formula	case	theory	remark	⁶⁷Zn quadrupole coupling constant (C_Q) [MHz]
amorphous Ga-Zn oxide (Ga:Zn = 1:1)	Zn atom (bonded to 3 O; to 4 O without the defect; 1.61 Å from the defect) at an O vacancy (charge 0; the missing O was bonded to 1 Ga and 3 Zn; nearest metals Zn at 1.6 Å, Ga at 1.6 Å, Zn at 1.8 Å, Ga at 3.0 Å and Zn at 3.0 Å)	LAK on r²SCAN geometries	such values missed their lab check; a learned potential made the glass	-14.6
amorphous oxide with a metal composition of In:Ga:Zn = 1:1:4	Zn atom (bonded to 5 O; to 4 O without the defect; 3.48 Å from the defect) at interstitial H (charge -1; as a hydroxyl; nearest metals Zn at 2.3 Å, Zn at 2.7 Å, Zn at 2.7 Å, Ga at 2.8 Å and In at 2.8 Å)	HSE06 on r²SCAN geometries	such values missed their lab check; a learned potential made the glass; metals trap two of the electrons, and in HSE06 such forms are almost never as stable as charge +1; includes a lasting rearrangement of the glass	-12.4